pristine Mo(110), reaction Ta(NMe2)5 → TaC8H24N4* + C2H6N* (Ta(NMe2)5 = pentakis(dimethylamido)tantalum), 1.12 nm² cell, gas at 10 Pa; transition-state theory on rev-vdW-DF2//r2SCAN+rVV10 (remark: this method missed its lab check on sticking probabilities; the adsorbed molecule has a nearly broken bond; the saddle may be that of another motion; with estimated vibrations); log10 of the site-normalised net rate (s⁻¹) at 150 °C, parallel reactions not considered 0.6; log10 of the site-normalised net rate (s⁻¹) at 250 °C, parallel reactions not considered 3.0; log10 of the site-normalised net rate (s⁻¹) at 350 °C, parallel reactions not considered 3.7; log10 of the site-normalised net rate (s⁻¹) at 450 °C, parallel reactions not considered 2.9
amorphous Al2O3 with 7.2 OH per nm², reaction O-[C3H9Si]* + AlMe3 → O-AlMe2* + [C3H9Si]Me (AlMe3 = trimethylaluminium) at a full inhibitor layer of (dimethylamino)trimethylsilane (bound by SiMe3(NMe2) + H* → SiC3H9* + C2H7N; 2.7 per nm²), 1.11 nm² cell, gas at 10 Pa; transition-state theory on HSE06-D3(BJ)//r2SCAN+rVV10 (remark: not checked against measurements; one patch of a glass that a learned potential made; the slab has a lower form; with estimated vibrations); log10 of the site-normalised net rate (s⁻¹) at 150 °C, parallel reactions not considered -9.4; log10 of the site-normalised net rate (s⁻¹) at 250 °C, parallel reactions not considered -8.0; log10 of the site-normalised net rate (s⁻¹) at 350 °C, parallel reactions not considered -7.1
SiOCH model surface of methylated a-SiO$_{2}$ (2.8 Si-CH$_{3}$/nm², 1.4 OH/nm²), reaction O-[C3H9Si]* + CoCp2 → O-Co(C5H5)* + [C3H9Si]C5H5 (CoCp2 = bis(cyclopentadienyl)cobalt) at a full inhibitor layer of (dimethylamino)trimethylsilane (bound by SiMe3(NMe2) + H* → SiC3H9* + C2H7N; 0.7 per nm²), 1.45 nm² cell, gas at 10 Pa; transition-state theory on rev-vdW-DF2//r2SCAN+rVV10 (remark: not checked against measurements; a higher saddle may lie on the way; from a constrained structure, not a true saddle; its electronic state is in doubt; one patch of a glass that a learned potential made; the slab may have a lower form; with estimated vibrations); log10 of the site-normalised net rate (s⁻¹) at 150 °C, parallel reactions not considered -27.4; log10 of the site-normalised net rate (s⁻¹) at 250 °C, parallel reactions not considered -22.2; log10 of the site-normalised net rate (s⁻¹) at 350 °C, parallel reactions not considered -18.7
bare W(110), reaction [C8H20NSi]* + HfCp(NMe2)3 → NMe2* + [C8H20NSi]Hf(C5H5)(NMe2)2* (HfCp(NMe2)3 = (cyclopentadienyl)tris(dimethylamido)hafnium) at a full inhibitor layer of butyl(dimethylamino)dimethylsilane (bound by SiMe2(nBu)(NMe2) → SiC8H20N* + ½ H2; 2.0 per nm²), 1.48 nm² cell, gas at 10 Pa; transition-state theory on rev-vdW-DF2//r2SCAN+rVV10 (remark: not checked against measurements; a structure isn't fully relaxed; from a constrained structure, not a true saddle; the final products' energy is unknown; with estimated vibrations); log10 of the site-normalised net rate (s⁻¹) at 150 °C, parallel reactions not considered -53.0; log10 of the site-normalised net rate (s⁻¹) at 250 °C, parallel reactions not considered -44.2; log10 of the site-normalised net rate (s⁻¹) at 350 °C, parallel reactions not considered -38.3
amorphous TiO$_{2}$ surface with an OH density of 4.1 nm⁻², reaction O-H* + TiCl4 → O-TiCl3* + HCl at a full inhibitor layer of bis(dimethylamino)dimethylsilane (bound by SiMe2(NMe2)2 + H* → SiC4H12N* + C2H7N; 2.0 per nm²), 1.46 nm² cell, gas at 10 Pa; transition-state theory on r2SCAN+rVV10 (remark: not checked against measurements; from a constrained structure, not a true saddle; one patch of a glass that a learned potential made; the products lie above the transition state; with estimated vibrations); log10 of the site-normalised net rate (s⁻¹) at 150 °C, parallel reactions not considered -3.1; log10 of the site-normalised net rate (s⁻¹) at 250 °C, parallel reactions not considered -2.1; log10 of the site-normalised net rate (s⁻¹) at 350 °C, parallel reactions not considered -1.3
pristine Cu(111), reaction RuO4 → RuO4* (between the inhibitors) at a full inhibitor layer of 1,2,4-triazole (bound by triazole → C2H2N3* + ½ H2; 5.4 per nm²), 1.48 nm² cell, gas at 10 Pa; transition-state theory on r2SCAN+rVV10 (remark: not checked against measurements; a structure isn't fully relaxed; from a constrained structure, not a true saddle; the inhibitors move aside, over an unknown barrier; the top may be a constrained point on the way into the layer; with estimated vibrations); log10 of the site-normalised net rate (s⁻¹) at 150 °C, parallel reactions not considered 2.3; log10 of the site-normalised net rate (s⁻¹) at 250 °C, parallel reactions not considered 2.0; log10 of the site-normalised net rate (s⁻¹) at 350 °C, parallel reactions not considered 1.8
amorphous Si3N4 with 4.3 NH2 and 4.3 NH per nm², reaction C11H19O2* + H2 → Hthd + H* at a full inhibitor layer of 2,2,6,6-tetramethyl-3,5-heptanedione (enol) (bound by Hthd + NH2* → C11H19O2* + NH3; 1.7 per nm²), 1.16 nm² cell, gas at 10 Pa; transition-state theory on HSE06-D3(BJ)//r2SCAN+rVV10 (remark: r2SCAN+rVV10 missed its lab check on layers' densities and losses; crowded by its periodic images; its edge-sharing tetrahedra may be unusually reactive; one patch of a glass that a learned potential made; the slab has a lower form); log10 of the site-normalised net rate (s⁻¹) at 150 °C, parallel reactions not considered -21.7; log10 of the site-normalised net rate (s⁻¹) at 250 °C, parallel reactions not considered -17.1; log10 of the site-normalised net rate (s⁻¹) at 350 °C, parallel reactions not considered -14.0; log10 of the site-normalised net rate (s⁻¹) at 450 °C, parallel reactions not considered -11.8
bare TiN(100), reaction MoCp2H2 → MoH2(C5H5)* + C5H5* (MoCp2H2 = bis(cyclopentadienyl)dihydridomolybdenum) at a full inhibitor layer of acetylacetone (enol) (bound by Hacac → C5H7O2* + ½ H2; 3.4 per nm²), 1.78 nm² cell, gas at 10 Pa; transition-state theory on rev-vdW-DF2//r2SCAN+rVV10 (remark: not checked against measurements; a structure isn't fully relaxed; from a constrained structure, not a true saddle; the final products' energy is unknown; with estimated vibrations); log10 of the site-normalised net rate (s⁻¹) at 150 °C, parallel reactions not considered -59.1; log10 of the site-normalised net rate (s⁻¹) at 250 °C, parallel reactions not considered -48.0; log10 of the site-normalised net rate (s⁻¹) at 350 °C, parallel reactions not considered -40.4
amorphous HfO$_{2}$ surface with an OH density of 6.7 nm⁻², reaction C4H12NSi* + H2O → C4H13NOSi + H* at a full inhibitor layer of bis(dimethylamino)dimethylsilane (bound by SiMe2(NMe2)2 + H* → SiC4H12N* + C2H7N; 1.7 per nm²), 1.19 nm² cell, gas at 10 Pa; transition-state theory on r2SCAN+rVV10 (remark: this method missed its lab check on layers' densities and losses; one patch of a glass that a learned potential made; the saddle covers only part of the step; with estimated vibrations); log10 of the site-normalised net rate (s⁻¹) at 150 °C, parallel reactions not considered -9.7; log10 of the site-normalised net rate (s⁻¹) at 250 °C, parallel reactions not considered -7.7; log10 of the site-normalised net rate (s⁻¹) at 350 °C, parallel reactions not considered -6.3; log10 of the site-normalised net rate (s⁻¹) at 450 °C, parallel reactions not considered -5.3
pristine Ru(0001), reaction [C6H17N2Si]* + TiCl4 → Cl* + [C6H17N2Si]TiCl3* at a full inhibitor layer of bis(dimethylamino)dimethylsilane (bound by SiMe2(NMe2)2 → SiC6H17N2* + ½ H2; 1.9 per nm²), 1.57 nm² cell, gas at 10 Pa; transition-state theory on rev-vdW-DF2//r2SCAN+rVV10 (remark: not checked against measurements; from a constrained structure, not a true saddle; the adsorbed precursor is ionized, so this holds only at about one per cell; the product can fall back, so it assumes a further step that takes 1 s; with estimated vibrations); log10 of the site-normalised net rate (s⁻¹) at 150 °C, parallel reactions not considered -6.7; log10 of the site-normalised net rate (s⁻¹) at 250 °C, parallel reactions not considered -7.8; log10 of the site-normalised net rate (s⁻¹) at 350 °C, parallel reactions not considered -8.6
hydroxylated ($\bar{1}$11) surface of monoclinic ZrO$_{2}$, with 4.5 bridging OH groups per nm², reaction O-H* + HfCp(OMe)3 → O-Hf(OMe)3* + CpH (HfCp(OMe)3 = (cyclopentadienyl)trimethoxohafnium), 1.33 nm² cell, gas at 10 Pa; transition-state theory on ωB97M-V//r2SCAN+rVV10 (remark: r2SCAN+rVV10 missed its lab check on sticking probabilities; includes a rearrangement of the surface); log10 of the site-normalised net rate (s⁻¹) at 150 °C, parallel reactions not considered 2.5; log10 of the site-normalised net rate (s⁻¹) at 250 °C, parallel reactions not considered 4.0; log10 of the site-normalised net rate (s⁻¹) at 350 °C, parallel reactions not considered 4.1; log10 of the site-normalised net rate (s⁻¹) at 450 °C, parallel reactions not considered 4.0
pristine Co(0001), reaction AcOH → C2H3O2* + H* (by C-H scission; AcOH = acetic acid), 0.84 nm² cell, gas at 10 Pa; transition-state theory on r2SCAN+rVV10 (remark: this method missed its lab check on sticking probabilities; assumes that the H is carried off; with estimated vibrations); log10 of the site-normalised net rate (s⁻¹) at 150 °C, parallel reactions not considered 1.6; log10 of the site-normalised net rate (s⁻¹) at 250 °C, parallel reactions not considered 1.4; log10 of the site-normalised net rate (s⁻¹) at 350 °C, parallel reactions not considered 1.2; log10 of the site-normalised net rate (s⁻¹) at 450 °C, parallel reactions not considered 1.1
bare C54-phase TiSi$_{2}$(001), reaction AcOH → C2H3O2* + H* (by C-H scission; AcOH = acetic acid), 1.57 nm² cell, gas at 10 Pa; transition-state theory on r2SCAN+rVV10 (remark: this method missed its lab check on sticking probabilities; assumes that the H is carried off; includes a rearrangement of the surface; other bonds change too; the slab has a lower form; with estimated vibrations); log10 of the site-normalised net rate (s⁻¹) at 150 °C, parallel reactions not considered -6.4; log10 of the site-normalised net rate (s⁻¹) at 250 °C, parallel reactions not considered -2.7; log10 of the site-normalised net rate (s⁻¹) at 350 °C, parallel reactions not considered -0.1; log10 of the site-normalised net rate (s⁻¹) at 450 °C, parallel reactions not considered 1.3
amorphous MoO$_{3}$ slab with a surface OH density of 4.1 per nm², modeling the native oxide on molybdenum, reaction O-H* + Hf(OtBu)4 → O-Hf(OtBu)3* + tBuOH (Hf(OtBu)4 = tetrakis(tert-butoxo)hafnium), 1.46 nm² cell, gas at 10 Pa; transition-state theory on HSE06-D3(BJ)//r2SCAN+rVV10 (remark: r2SCAN+rVV10 missed its lab check on sticking probabilities; a structure isn't fully relaxed; an upper limit; no saddle was found; one patch of a glass that a learned potential made; with estimated vibrations); log10 of the site-normalised net rate (s⁻¹) at 150 °C, parallel reactions not considered 4.1; log10 of the site-normalised net rate (s⁻¹) at 250 °C, parallel reactions not considered 4.0; log10 of the site-normalised net rate (s⁻¹) at 350 °C, parallel reactions not considered 4.0; log10 of the site-normalised net rate (s⁻¹) at 450 °C, parallel reactions not considered 3.9
amorphous Ta$_{2}$O$_{5}$ surface with an OH density of 4.7 nm⁻², reaction C4H10O3P* + H2 → BuPO3H2 + H* at a full inhibitor layer of butylphosphonic acid (bound by BuPO3H2 + OH* → PC4H10O3* + H2O; 4.7 per nm²), 1.27 nm² cell, gas at 10 Pa; transition-state theory on optB88-vdW//r2SCAN+rVV10 (remark: r2SCAN+rVV10 missed its lab check on layers' densities and losses; one patch of a glass that a learned potential made; the loss may only thin the layer; the reference surface relaxed to a lower form; the slab has a lower form); log10 of the site-normalised net rate (s⁻¹) at 150 °C, parallel reactions not considered -23.0; log10 of the site-normalised net rate (s⁻¹) at 250 °C, parallel reactions not considered -16.5; log10 of the site-normalised net rate (s⁻¹) at 350 °C, parallel reactions not considered -12.1; log10 of the site-normalised net rate (s⁻¹) at 450 °C, parallel reactions not considered -8.9
amorphous WO$_{3}$, OH coverage 4.1 nm⁻² (native WOx model), reaction O-H* + Ru(tmm)(CO)3 → O-Ru(CO)3(tmm·H)* (Ru(tmm)(CO)3 = tricarbonyl(trimethylenemethane)ruthenium) at a full inhibitor layer of butylphosphonic acid (bound by BuPO3H2 + OH* → PC4H10O3* + H2O; 1.4 per nm²), 1.46 nm² cell, gas at 10 Pa; transition-state theory on optB88-vdW//r2SCAN+rVV10 (remark: not checked against measurements; one patch of a glass that a learned potential made; the product can fall back, so it assumes a further step that takes 1 s; with estimated vibrations); log10 of the site-normalised net rate (s⁻¹) at 150 °C, parallel reactions not considered -1.7; log10 of the site-normalised net rate (s⁻¹) at 250 °C, parallel reactions not considered -4.0; log10 of the site-normalised net rate (s⁻¹) at 350 °C, parallel reactions not considered -5.6
Si(100)-2×1:H, with a single H on every dimer atom, reaction Si-H* + TiBr4 → Si-TiBr3* + HBr, 1.18 nm² cell, gas at 10 Pa; transition-state theory on optB88-vdW//r2SCAN+rVV10 (remark: r2SCAN+rVV10 missed its lab check on sticking probabilities; with estimated vibrations); log10 of the site-normalised net rate (s⁻¹) at 150 °C, parallel reactions not considered -14.5; log10 of the site-normalised net rate (s⁻¹) at 250 °C, parallel reactions not considered -11.8; log10 of the site-normalised net rate (s⁻¹) at 350 °C, parallel reactions not considered -10.0; log10 of the site-normalised net rate (s⁻¹) at 450 °C, parallel reactions not considered -8.7
bare NiAl(110), reaction Hf(NMe2)4 → Hf(NMe2)3* + NMe2* (Hf(NMe2)4 = tetrakis(dimethylamido)hafnium), 0.92 nm² cell, gas at 10 Pa; transition-state theory on optB88-vdW//r2SCAN+rVV10 (remark: r2SCAN+rVV10 missed its lab check on sticking probabilities; crowded by its periodic images; the product can fall back, so it assumes a further step that takes 1 s; the saddle may be that of another motion); log10 of the site-normalised net rate (s⁻¹) at 150 °C, parallel reactions not considered -9.5; log10 of the site-normalised net rate (s⁻¹) at 250 °C, parallel reactions not considered -7.7; log10 of the site-normalised net rate (s⁻¹) at 350 °C, parallel reactions not considered -7.9; log10 of the site-normalised net rate (s⁻¹) at 450 °C, parallel reactions not considered -9.5
pristine Pt(111), reaction MoCl5 → MoCl4* + Cl* at a full inhibitor layer of acetic acid (bound by AcOH → C2H3O2* + ½ H2; 7.2 per nm²), 1.67 nm² cell, gas at 10 Pa; transition-state theory on optB88-vdW//r2SCAN+rVV10 (remark: not checked against measurements; a surface atom is drawn up, over an unknown barrier; an inhibitor lifts off the surface, over an unknown barrier; an unconfirmed saddle; each molecule is taken to wait as the bound ion; includes a rearrangement of the surface; the adsorbed precursor is ionized, so this holds only at about one per cell; the inhibitors move aside, over an unknown barrier; the product can fall back, so it assumes a further step that takes 1 s; with estimated vibrations); log10 of the site-normalised net rate (s⁻¹) at 250 °C, parallel reactions not considered -12.6; log10 of the site-normalised net rate (s⁻¹) at 400 °C, parallel reactions not considered -12.8; log10 of the site-normalised net rate (s⁻¹) at 550 °C, parallel reactions not considered -12.9